crystal, symmetry, theory, lowest optical phonon at the zone centre (negative if imaginary) [cm⁻¹]
Li₂MgSnGe₂, R3m, PET-MAD-S 1.6 (machine-learned potential), 62.95
HfTiSbP, P6₃mc, DFT-PBE, 78.18